DFT results

| crystal | space group | case | method | remark | result |
|---|---|---|---|---|---|
| SiH$_{3}$CH$_{3}$_ad on the CoSi(100) facet terminated by both Co and Si and already bearing Cl adatoms at an areal density of 8.5 nm⁻² | - | 1.17 nm² of surface per periodic cell | rev-vdW-DF2 | this method missed its lab check on clean surfaces; the surface itself rearranges | adsorption energy (negative if bound) -0.27 eV |
| Ru_i in amorphous TiSi$_{2}$O$_{6}$ | - | E$_{F}$ = (E$_{VBM}$ + E$_{CBM}$)/2 | r2SCAN | not checked against measurements; a learned potential made the glass; a higher charge may be more stable | most stable charge state 2 e |
| N$_{2}$H$_{4}$ adsorbate on Mo(110) precovered with acetylacetonate (acac) at an areal density of 2.3 nm⁻² | - | 1.75 nm² cell, acac: acetylacetonate | optB88-vdW//rev-vdW-DF2 | the same calculation in rev-vdW-DF2 missed its lab check on clean surfaces; the layer has a lower arrangement that the search missed; the clean surface's cell may differ in width | change in adsorption energy from the clean surface (positive if weaker) -0.09 eV |
| hydroxylated ($\bar{1}$11) surface of monoclinic ZrO$_{2}$ with 4.5 bridging OH groups per nm² | - | band of the Zr-O stretch of O bonded to Hf and Zr (mixed with the antisymmetric Zr-O stretch of O bonded to Hf and three Zr; one mode per cell) at the reacting site before the step O-HfCl3* + H2O → O-HfCl2(OH)* + HCl (earlier: HfCl4 binds at O-H and loses Cl as HCl), cell covering 1.3 square nanometres | PBEsol | - | mean length of the stretching bonds 2.004 Å |
| clean Al(111) surface | - | band of the C-C stretch of CH bonded to two C and Ru (mixed with the bend of CH bonded to two C and Ru; the higher in wavenumber of 2 such; 2 modes per cell) at the reacting site after the step RuCp2 → Ru(C5H5)* + C5H5*, cell covering 1.1 square nanometres | r2SCAN+rVV10 | not checked against measurements; the product may have lower forms | infrared intensity (per cell, field normal to the surface) 0.2 km/mol |
| α-Al2O3 | R-3c | N on O's site next to interstitial Cu, charge +1, spin 1/2, about C1 symmetry, nucleus: Cu with 1 N at 1.90 Å, 5 O at 1.96 to 2.05 Å and 2 Al at 2.22 to 2.25 Å, part of the defect and with the most spin | r2SCAN on HSE06 geometries | - | net spin on the atom (in its Voronoi cell) 0.559 electrons |
| amorphous Ga-Zn oxide (Ga:Zn = 5:1) | - | O atom (of a hydroxyl; neighbours Ga at 2.01 Å (which has 4 O), Ga at 2.01 Å (3 O); H at 0.970 Å; 0.97 Å from the defect) at interstitial H (charge -1; as a hydroxyl; nearest metals Ga at 2.4 Å, Ga at 2.5 Å, Ga at 2.6 Å, Ga at 3.1 Å and Ga at 3.2 Å) | HSE06 on r2SCAN geometries | such values missed their lab check; a learned potential made the glass; metals trap two of the electrons; includes a lasting rearrangement of the glass | quadrupole coupling C_Q of ¹⁷O -6.77 MHz; field-gradient asymmetry η 0.44 |
| clean InP(110) slab | - | etch step *PH2 + *PH → *P + PH3(g) (PH3 forming from PH2 and a neighbouring PH; once the site has reacted with 3 HCl), simulation cell with a 1.47 nm² cross-section parallel to the surface | ωB97M-V//r2SCAN+rVV10 | not checked against measurements; a higher saddle may lie on the way; the initial surface may have a lower form; the reference surface relaxed to a lower form; the saddle covers only a later part of the step | activation barrier (from the start of the path) 0.84 eV |
| supported Mn_6 cluster on bare NiAl(110) | - | most stable configuration found, no reaction with the surface | r2SCAN+rVV10 | this method missed its lab check | binding energy per atom against isolated adatoms (positive if bound) 0.16 eV; energy to detach one atom as an isolated adatom 0.24 eV; binding energy per atom against free atoms (positive if bound) 3.08 eV; energy to split into adsorbed clusters of 4 and 2 atoms 0.64 eV; energy to split into adsorbed clusters of 3 and 3 atoms 0.64 eV |
| ZnEt2 adsorbed on bare Ge(111), with adatoms and rest atoms (2×2) | - | coverage 0.60 per nm², reacted: split into ZnC2H5 (on Ge) and C2H5 (on Ge), 1 Zn-C bond opened | RPBE-D3//r2SCAN+rVV10 | the same calculation in r2SCAN+rVV10 missed its lab check; other products may be lower | reactive adsorption energy from the gas (negative if exothermic) -1.52 eV |
| vapor-phase abstraction reaction of SiH(CH$_{3}$)$_{3}$ with fluorine atoms producing Si(CH$_{3}$)$_{3}$ and HF | - | - | ωB97X-D3(BJ) | - | F-H distance (new bond in the second product) 0.93 Å; F-H Mayer bond order (new bond in the second product) 0.97; Hirshfeld charge on the F in the second product -0.22 e |
| Si(100)-(2×1), with one OH and one H on each dimer, and every OH on the same side of the row, after 3.4 exchanges per nm² of OH for Cl | - | one impact of a neutral 25 eV Ar atom, normally incident, aimed 1.39 Å from Cl at height 1.9 Å and 1.74 Å from Si at depth 0.1 Å, substrate temperature 0 K, depths relative to the highest substrate atom, negative above it | r2SCAN molecular dynamics | one trajectory, not a mean | kinetic energy of the slab (at 40.7 fs) 7.06 eV; kinetic energy of the slab (at 89.3 fs) 4.63 eV; kinetic energy of the slab (at 242.2 fs) 5.96 eV; kinetic energy of the slab (at 384.9 fs) 6.70 eV; kinetic energy of the slab (at 521.5 fs) 5.59 eV |
| W_Si defect 3.4 Å beneath the Si/Ti-terminated (210) surface of TiSi | - | axes b < c < a | rev-vdW-DF2 | this method missed its lab check on pure metals | substitution energy (W taken from solid W, Si returned to solid Si) 3.08 eV; segregation energy (from the like site 5.0 Å deep, negative if this site is favored) -0.09 eV |
| atomic H on acac-precovered Ru(10$\bar{1}$5) (2.4 acac/nm²) | - | 1.69 nm² cell, acac: acetylacetonate | rev-vdW-DF2 | this method missed its lab check on clean surfaces | formation energy (against H2(g)) -0.55 eV |
| clean W(110) surface | - | one impact of a neutral 25 eV H atom, incidence along the surface normal, lateral distance 0.87 Å to an W at the top and 0.84 Å to an W 2.1 Å below the top, slab temperature 0 K, at peak projectile force | PBEsol on r2SCAN geometries | not checked against measurements; one trajectory, not a mean; leaves out the loss to the electrons, which may be larger | potential energy (relative to the slab at rest and the projectile far away) 20.68 eV |
| O interstitial near the m-ZrO$_{2}$(001)/a-SiO$_{2}$ interface | - | d = 4.1 Å from interface 1 into a-SiO$_{2}$, bonding: 2 Si (q = 0), 2 Si (q = -2) | HSE06 | one site in one model; the defect moves or rebonds away from this site; this method missed its lab check | isotropic O-17 hyperfine coupling of the atom with the most spin (charge state -1) -43.4 MHz |
| O vacancy decorated with NH near the interface of amorphous Al$_{2}$O$_{3}$ on amorphous In$_{3}$GaZn$_{2}$O$_{8}$ | - | 0.4 Å into the a-In$_{3}$GaZn$_{2}$O$_{8}$ from interface 1 | r2SCAN | one site in one model; the glass itself may hold the carrier; the passivant doesn't stay bonded at the defect; includes a wider rearrangement of the stack; an unsure charge correction; the same calculation in HSE06 missed its lab check | transition level above valence band of amorphous In3GaZn2O8 (+6/+3) 0.37 eV |
| single-layer MoS$_{2}$ with an amorphous SiO$_{2}$ overlayer | - | Mo atom (bonded to 5 S at 2.35 to 2.39 Å; 2.3 Å from the defect's centre; 3.0 Å into the monolayer MoS2 from the other interface) at an S vacancy (charge 0; 1.5 Å into the monolayer MoS2 from the interface) in a stack | HSE06 ΔSCF on HSE06+D3(BJ) geometries | atoms' shifts narrowly missed their lab check; one small model of the interface; includes a wider rearrangement of the stack; atoms move off their sites | core-level Mo 3d binding-energy shift (relative to the mean line inside the monolayer MoS2 without the defect) -0.12 eV |
| substitutional Ge on the Al site at the Σ3 (111)[1$\bar{1}$0] symmetric tilt grain boundary of CsCl-type RhAl | - | solute coverage of one atom per 0.61 nm² | r2SCAN | not checked against measurements; the fracture surfaces are metastable | Rice-Wang change in the work of separation per solute atom (negative if embrittling) (solute at its most stable site on either fracture surface) -1.09 eV; change in the work of separation per area (solute at its most stable site on either fracture surface) -0.28 J/m²; free-surface segregation energy from a substitutional site in bulk RhAl (negative if bound) (solute at its most stable site on either fracture surface) -1.94 eV |
| reaction AlH3(N(CH3)3)* → AlH3* + N(CH3)3* on Al-terminated Al3Ta(110) precovered with 7.2 Br per nm² | - | 1.4 nm² of surface per periodic cell | harmonic transition-state theory on RPBE//rev-vdW-DF2 | the layer has a lower arrangement that the search missed; the surface itself rearranges; may include a further rebuilding of the surface; the saddle is mainly another motion than the bond's breaking; may be too fast, as any rise to the separated fragments isn't counted | log10 of the reaction probability per collision from the gas (300 °C, if the layer doesn't block it) -11.0 |
| hydrogen interstitial defect in amorphous In-Si-Zn oxide of metal composition In:Si:Zn = 3:1:2 | - | mean over 8 sites with 1 In + 1 Zn around the site, Fermi level at the conduction band minimum, against ½H2 | HSE06 | a learned potential made the glass; not checked against measurements | formation energy (charge -1, counting only the hydride at -1) 0.97 eV |
| quartz (silica) | P3$_{2}$21 | defect pair of carbon substituting for oxygen and the lithium interstitial, net magnetization 2 μB (q = +1), 1 μB (q = 0), metastable geometry for q = +1 | HSE06 | a lower electronic state was found; the pair isn't bound at some charges; such values missed their lab check | relaxation energy (charge +1, from the geometry of charge 0) 1.31 eV; Huang Rhys factor (charge +1, from the geometry of charge 0) 24; effective phonon energy (charge +1, along the +1/0 configuration coordinate) 46 meV; relaxation energy (charge 0, from the geometry of charge +1) 1.50 eV; Huang Rhys factor (charge 0, from the geometry of charge +1) 25; effective phonon energy (charge 0, along the +1/0 configuration coordinate) 53 meV |
| ordered Hf$_{0.5}$Zr$_{0.5}$O$_{2}$ | Pc | defect pair of lanthanum substituting for hafnium and scandium substituting for hafnium, polar orthorhombic phase, Hf and Zr in alternate (001) planes, charge -1, spin 1/2, about C1 symmetry, nucleus: Hf with 7 O at 2.05 to 2.20 Å, 3.12 Å from the atom with the most spin | HSE06 | this charge is never the stable one; the isotropic part lacks core polarization | principal ¹⁷⁷Hf hyperfine value (smallest in size) -7.78 MHz; principal ¹⁷⁷Hf hyperfine value (middle in size) -8.02 MHz; principal ¹⁷⁷Hf hyperfine value (largest in size) -8.69 MHz |
| hydroxylated (0001) surface of wurtzite ZnO with 5.6 bridging OH groups per nm² | - | C atom (in CH3; bonded to 3 H, and to Zn of the surface) of reacted AlMe3 (split into C2H6Al (on O) and CH3 (on Zn)), coverage 0.92 × 10¹⁴ cm⁻² | r2SCAN+rVV10 | the slab has an unscreened polarization field; other products may be lower | shortest bond length C-H 1.09 Å; longest bond length C-H 1.10 Å; bond length C-Zn (to the surface) 2.00 Å; height above the adsorbate-free surface's top heavy atom 0.9 Å |